* monoclinic indium aluminum nitride InAl₇N₈ [No. 8], gallium at the aluminum position (GaAl), ordered-alloy cell, site 2a, N coordination number 4, mean interatomic distance to these N atoms 1.91 Å: DFT (r2SCAN) Bader charge of the Ga atom (defect charge 0) 1.63 e
* cubic ZnS (zinc monosulfide) [No. 216], slip by 1/2[1-10] on the (111) plane, shuffle-type slip, interplanar direction extended by 3%, energy counted with the work against the fixed normal stress: PBEsol on r²SCAN geometries (remark: not checked against measurements) unstable stacking fault energy (relaxed only along the normal) 928 mJ/m²
* gas-phase ion-pair formation e⁻ + GeMe2I → GeMeI⁺ + CH3⁻ + e⁻: r²SCAN-D4//ωB97X-D3(BJ) (remark: not checked against measurements) thermochemical threshold energy at 0 K 10.13 eV
* gas-phase reaction Ru(C2H5)Cp(CO)2 → RuCp(CO)2 + C2H5: ωB97M-V//PBE0-D3(BJ) (remark: not checked against measurements) reaction enthalpy at 298 K 218.4 kJ/mol
* 2H-tungsten(IV) sulfide, iodine at the sulfur position (IS), using elemental reference phases for the atomic chemical potentials: rev-vdW-DF2 with HSE06 band edges (remark: not converged with the cell's size; not checked against measurements) formation energy with Fermi level in mid gap 2.60 eV, most stable charge with Fermi level in mid gap 1 e
* reaction Ge(O)H₂(g) → GeH₂(g) + O(g): r²SCAN-D4//ωB97X-D3(BJ) (remark: not checked against measurements) bond dissociation energy at 0 K 4.70 eV
* an O vacancy with added 2 H near the interface of amorphous Al2O3 on bixbyite In2O3(001), 1.2 Å into the amorphous Al2O3 from interface 1: hybrid DFT (HSE06) (remark: one site in one model; a lower structure may be missing; the passivant doesn't stay bonded at the defect; includes a wider rearrangement of the stack; its depth differs with its charge; not checked against measurements) binding energy (positive if bound) relative to 2 free H atoms (Fermi level at the VBM of bixbyite In2O3) 10.29 eV, binding energy (positive if bound) relative to 2 free H atoms (Fermi level at mid-gap of bixbyite In2O3) 7.68 eV, binding energy (positive if bound) relative to 2 free H atoms (Fermi level at the CBM of bixbyite In2O3) 5.08 eV
* gas-phase dissociation AlH(NHtBu) → AlH + NHtBu: r²SCAN-D4//ωB97X-D3(BJ) (remark: not checked against measurements) bond dissociation energy at 0 K 2.97 eV
* cubic boron monoarsenide, oxygen interstitial (Oᵢ), neutral, defect concentration 1 × 10²⁰ cm⁻³: PBEsol (partly with r²SCAN force constants) + T-matrix and Boltzmann transport (remark: the same calculation in r2SCAN missed its lab check; from a small supercell, whose images affect the defect strongly; rough, as an atom is too loosely held to be harmonic) lattice thermal conductivity at 300 K (with only the defect's force-constant change, as if it had no mass) 210 W/(m K)
* single gas-phase pair of neutral Rh and Au atoms, zero of energy at infinitely separated atoms, lowest electronic state obtained: scalar-relativistic CCSD(T) (remark: not checked against measurements) interaction energy (0.4 Å apart) 7993.0 eV, interaction energy (1 Å apart) 269.5 eV, interaction energy (1.1 Å apart) 169.9 eV, interaction energy (1.2 Å apart) 109.2 eV, interaction energy (1.3 Å apart) 70.27 eV, interaction energy (1.4 Å apart) 45.09 eV
* amorphous In-Ga-Zn-O (In:Ga:Zn = 2:2:1), O atom (neighbours Zn at 1.95 Å (which has 4 O), In at 2.11 Å (5 O), In at 2.16 Å (6 O), In at 2.24 Å (6 O)), melt-quench model no. 3, without defects, 1 eV smearing, energy calibration from the experimental ZnO peak position: LAK with a full core hole on r²SCAN geometries (remark: not checked against measurements; a learned potential made the glass) peak cross-section of the O K-edge absorption (1st of 5 peaks) 1.02 Mb, peak cross-section of the O K-edge absorption (2nd of 5 peaks) 0.86 Mb, peak cross-section of the O K-edge absorption (3rd of 5 peaks) 0.75 Mb, peak cross-section of the O K-edge absorption (4th of 5 peaks) 0.42 Mb, peak cross-section of the O K-edge absorption (5th of 5 peaks) 0.39 Mb
* a free-standing (101) film of 8 cation layers cut from polar orthorhombic (Pca21) Hf0.5Zr0.5O2, polar axis c, Hf and Zr in alternate planes, with 1 × (O replaced by NH) on each face per 37 Å² cell: r²SCAN+rVV10 (remark: not checked against measurements) mean bond length of O bound to 2 cations (at the polarization's negative face) 1.97 Å, mean Bader charge of O bound to 2 cations (at the polarization's negative face) -1.25 e, mean bond length of O bound to 3 cations (at the polarization's negative face) 2.14 Å, mean Bader charge of O bound to 3 cations (at the polarization's negative face) -1.32 e, mean bond length of OH bound to 2 cations (at the polarization's negative face) 2.23 Å, mean Bader charge of OH bound to 2 cations (at the polarization's negative face) -0.71 e
* amorphous Si3N4 with 4.3 NH2 and 4.3 NH per nm², reaction N-H* + Hf(NMe2)4 → N-Hf(NMe2)3* + HNMe2 (Hf(NMe2)4 = tetrakis(dimethylamido)hafnium) at a full inhibitor layer of methanesulfonic acid (bound by MeSO3H + NH2* → CH3SO3* + NH3; 3.4 per nm²), 1.16 nm² cell: rev-vdW-DF2//r²SCAN+rVV10 (remark: not checked against measurements; its edge-sharing tetrahedra may be unusually reactive; one patch of a glass that a learned potential made; the slab has a lower form) transition-state energy (relative to the separated reactants) 1.71 eV, activation barrier (from the adsorbed state) 2.40 eV, shift of the transition-state energy by the inhibitor (inhibited less uninhibited surface, each at its best site) 2.34 eV, reaction energy (from the separated reactants to the adsorbed products) 1.72 eV, reaction energy (from the separated reactants to the separated products) 0.17 eV
* NiCl2(10-14), reaction Ni(HCOO)2* → Ni vacancy + Ni(HCOO)2(g) at a top Ni atom (originally bonded to 5 Cl), 1.44 nm² cell: ωB97M-V//r²SCAN+rVV10 (remark: not checked against measurements; another spin state is close in energy) desorption energy of the etch product 3.12 eV
* the gas-phase dissociative electron attachment e⁻ + Si(nPr)F2 → SiF2⁻ + nPr: B2GP-PLYP-D3(BJ)//ωB97X-D3(BJ) (remark: not checked against measurements) thermochemical threshold energy at 0 K 1.37 eV
* a-InGaZnO₄ (cooling rate 3 K/ps), O atom (bonded to 3 Ga at 1.83 to 1.96 Å), defect-free, melt-quenched sample 7: DFT (r2SCAN) (remark: such values missed their lab check; a learned potential made the glass; the sign means little, as η is near 1) quadrupole coupling C_Q of ¹⁷O -2.89 MHz, field-gradient asymmetry η 0.96
* gas-phase reaction GaHEt2 → GaEt2 + H: ωB97M(2)//PBE0-D3(BJ) (remark: not checked against measurements) bond dissociation enthalpy at 298 K 336.8 kJ/mol
* SiCl* + H* → HCl* + Si* on the silicon-terminated (112) surface of tetragonal MoSi₂: rev-vdW-DF2 (remark: the surface itself rearranges) Si-Cl distance in the transition state (breaking bond) 2.88 Å, Cl-H distance in the transition state (forming bond) 1.61 Å, magnitude of the transition state's imaginary frequency (rigid slab) 663 cm-1, net Bader charge on the adsorbate in the transition state -0.30 e, zero-point correction to the forward barrier -0.11 eV
* orthorhombic ZrAl intermetallic [No. 63], randomly distributed substitutional Zr on Al sites, 6.2 defects per 100 lattice sites, i.e. 12% of the Al sublattice: DFT (PBEsol) density 5.34 g/cm³, volume change from the perfect crystal with as many sites (uncertain by 0.5 points or more) 2.2 %
* gaseous Al(CH2CHCH2)I2, 10 Pa in 100 Pa N₂: unimolecular rate theory on ωB97M(2)//PBE0-D3(BJ) (remark: the same calculation in ωB97M-V missed its lab check on main-group rates) log10 of the total one-step unimolecular decomposition rate in s⁻¹ (100 °C) -14.1, log10 of the total one-step unimolecular decomposition rate in s⁻¹ (200 °C) -8.4, log10 of the total one-step unimolecular decomposition rate in s⁻¹ (300 °C) -4.6, log10 of the total one-step unimolecular decomposition rate in s⁻¹ (400 °C) -1.8, temperature at which the total one-step unimolecular decomposition rate reaches 0.01 s⁻¹ 390 °C
* silicon (100)-(2×1) surface with one OH group and one hydrogen atom per dimer and the groups lined up on one side of the row, band of the skeletal bend at N bonded to two C and Hf (mixed with the skeletal bend at Hf bonded to three N and O; 2 modes per cell) at the reacting site after the step O-H* + Hf(NEtMe)4 → O-Hf(NEtMe)3* + HNEtMe, computational cell 1.2 nm² in area: r²SCAN+rVV10 (remark: the product may have lower forms) harmonic wavenumber (intensity-weighted mean) 436 cm-1, harmonic wavenumber with D in place of H 395 cm-1
* the gas-phase dissociation PtH → Pt + H: CCSD(T)//ωB97X-D3(BJ) (remark: not checked against measurements; a ground state's spin is unsure) bond dissociation energy at 0 K 3.48 eV
* gas-phase ion-pair formation e⁻ + Zn(MeCp)2 → Zn(MeCp)⁺ + MeCp⁻ + e⁻: B2GP-PLYP-D3(BJ)//ωB97X-D3(BJ) (remark: not checked against measurements) thermochemical threshold energy at 0 K 8.31 eV
* a (111) superlattice of rock-salt MgO and BeO, 2 and 1 cation planes in turn, stress-free, space group P1, pseudocubic axes a ≤ b ≤ c: DFT (PBEsol) (remark: the same calculation in r2SCAN+rVV10 missed its lab check; the rock-salt cell is probably only metastable; the rock-salt cell is far from its ideal form; functionals give different space groups) soft-mode frequency along a 390 cm-1, soft-mode frequency along b 309 cm-1, soft-mode frequency along c 401 cm-1, soft-mode share of the ionic permittivity along a 0.20, soft-mode share of the ionic permittivity along b 0.11, soft-mode share of the ionic permittivity along c 0.16
* gas-phase electron-impact dissociative ionization (InBr₃)2 + e⁻ → InBr₃⁺ + InBr₃ + 2e⁻: PBE0-D3(BJ)//ωB97X-D3(BJ) (remark: not checked against measurements) thermochemical threshold energy at 0 K 11.20 eV
* decomposition of surface-bound HCHO to surface-bound CH₂ and oxygen adatom on Ru(10-11): rev-vdW-DF2 C-O distance in the transition state (breaking bond) 1.97 Å, magnitude of the transition state's imaginary frequency (rigid slab) 465 cm-1, net Bader charge on the adsorbate in the transition state -0.93 e, zero-point correction to the forward barrier -0.06 eV
* amorphous In₂O₃ (a-In₂O₃), O atom (bonded to 4 In; 3.91 Å from the defect) at an O vacancy (charge 0; the missing O was bonded to 3 In; nearest metals In at 1.8 Å, In at 1.8 Å, In at 2.5 Å, In at 3.4 Å and In at 3.7 Å): HSE06 on r²SCAN geometries (remark: such values missed their lab check; a learned potential made the glass) quadrupole coupling C_Q of ¹⁷O -1.95 MHz
* uncovered (111) face of rhodium, surface Rh atom (bonded to H and 9 Rh, and to Si of the adsorbate; 0.1 Å above the adsorbate-free surface's top heavy atom; one of 3 alike) beside reacted SiH3(NiPr2) (split into C6H14NSi (on Rh) and 3 × H (on Rh)), at a coverage of 1.01/nm²: PBEsol ΔSCF on r²SCAN+rVV10 geometries (remark: its lab check passed, but had no case like this; other products may be lower) core-level Rh 3d5/2 binding energy (from the Fermi level, calibrated to one measured line) 306.96 eV, core-level Rh 3d5/2 binding-energy shift (relative to the substrate's own line) -0.26 eV
* gas-phase reaction Si(CF3)(NMe2)3 → Si(CF3)(NMe2)2 + NMe2: CCSD(T)//PBE0-D3(BJ) (remark: not checked against measurements) bond dissociation enthalpy at 298 K 416.7 kJ/mol
* amorphous In-Ga-Zn oxide (In:Ga:Zn = 5:1:3), O atom (bonded to 1 In and 3 Zn; 3.04 Å from the defect) at an O vacancy (charge 0; the missing O was bonded to 2 In, 1 Ga and 1 Zn; nearest metals Ga at 1.8 Å, In at 2.1 Å, In at 2.1 Å, Zn at 2.5 Å and Ga at 3.5 Å): DFT (r2SCAN) (remark: such values missed their lab check; a learned potential made the glass) quadrupole coupling C_Q of ¹⁷O -1.74 MHz, field-gradient asymmetry η 0.88
* gaseous In(NH3)⁺, singlet, cation of: ammineindium: ωB97X-D3(BJ) Hirshfeld charge on the In atom 0.73 e, Hirshfeld charge on the ammine ligand 0.27 e
* gaseous IrFCl2, name: dichlorofluoroiridium: ωB97M-V//ωB97X-D3(BJ) Ir 5d share of the orbital emptied by vertical ionization 66 %, Cl 3p share of the orbital emptied by vertical ionization 32 %, root-mean-square radius of the orbital emptied by vertical ionization 1.5 Å